We ran rev-vdW-DF2 on a sheet of α-SnSe (Pnma) (2 layers) and found that its me* is 0.13 m_0.
When the (110) face of thortveitite-type Zn2V2O7 (d_slab = 10.1 Å) is calculated with PW91, the electron affinity χ is 4.95 eV.
We ran DFT-PBEsol on GeCO4 (P1) and found that its mean atomic volume is 12.4 Å³ per atom.
When a neutral silicon vacancy defect (site 3 of 4) in orthorhombic ZrTiSi4 (No. 38) (54-atom supercell) is calculated with DFT-PBEsol, the density of electronic states g(E) within roughly 0.4 eV on either side of the Fermi level is 0.271 states/eV per atom.
We ran DFT (LDA) on the (10-10) face of ε-TiO (d_slab = 7.1 Å) and found that its vacuum work function is 3.80 eV. As measured, TiO (phase not stated) has a work function of 4.7 eV (photoemission spectroscopy).
We ran DFT (LDA) on tetragonal CrTiN2 (No. 123) and found that its net magnetization is 0.57 Bohr magnetons per atom.
When monoclinic FeTaO4 (No. 14) is calculated with DFT-PBEsol (remark: not the ground state), the net magnetization is 0.81 Bohr magnetons per atom.
When the (010) face of orthorhombic NiGe (d_slab = 3.5 Å) is calculated with DFT-PBE, the mean nearest-neighbour (NN) spacing is 2.390 Å, the extent of the slab's atomic coordinates along the surface normal is 2.658 Å and the shortest interatomic distance d_min is 2.390 Å.
When cubic PtNiSi (No. 216) is calculated with DFT-PBEsol, the a-axis lattice constant is 5.483 Å, the D_calc is 11.36 g/cm³, the mean nearest-neighbour (NN) spacing is 2.374 Å and the shortest interatomic distance d_min is 2.374 Å.
When rhombohedral LaAuO2 (No. 166) is calculated with DFT-PBE, the mean atomic volume is 19.8 Å³ per atom.
When the (100) surface of rutile VO2 (P42/mnm) (4.5 Å film) is calculated with DFT-PBEsol, the vacuum work function is 5.40 eV. Measurements on VO2 (P21/c) find a work function of 4.81 eV.
We ran DFT (LDA) on the (010) face of orthorhombic MgGeN2 (d_slab = 16.6 Å) and found that its electron affinity χ is 3.71 eV.
We ran rVV10 on a neutral tellurium vacancy defect (site 1 of 3) in trigonal Mo2STe3 (No. 156) (24-atom supercell) and found that its average outward movement of the atoms coordinating the defect site is -0.113 Å and its maximum atomic displacement in the host lattice is 0.142 Å.
We ran DFT-PBE on ZrTiO4 (Pc) and found that its mean atomic volume is 11.2 Å³ per atom.
We ran GFN1-xTB (tight binding) on a neutral selenium-on-sulfur antisite (site 2 of 2) in monoclinic NbSSe (No. 6) (36-atom supercell) and found that its density of electronic states g(E) within roughly 0.4 eV on either side of the Fermi level is 0.986 states/eV per atom.
When a 2D sheet of monoclinic Hf2ZrSSe5 (No. 8) (1 ML) is calculated with HSE06@PBE, the E_vac − E_VBM is 6.11 eV.